{"formula": "additional He atom in a-TaN", "case": "in one cell, at the most stable site, with nearby atoms N 2.36, N 2.40, N 2.48, N 2.53, N 2.57, N 2.63, Ta 2.81, Ta 2.81, Ta 2.89, Ta 3.00, Ta 3.08, Ta 3.13, Ta 3.22, Ta 3.36, Ta 3.36, Ta 3.37 Å away", "xc": "r²SCAN", "remark": "a learned potential made the glass", "partial charge on helium from Bader analysis [e]": -0.05, "estimated partial volume per He atom [Å^3]": 1.6, "maximum host-atom displacement (N atom) [Å]": 0.05}
{"formula": "Co (cobalt)", "sg": "P6₃/mmc, No. 194", "case": "interstitial helium (Heᵢ) diffusion, ferromagnetic, at the highest saddle for diffusion along [001], He next to 6 Co", "xc": "RPBE", "q_Bader(He) [e]": -0.15, "He Bader volume [Å^3]": 3.5, "He site moment, m(He) [μB]": 0.02, "change in total magnetic moment relative to the perfect crystal [μB]": -0.2}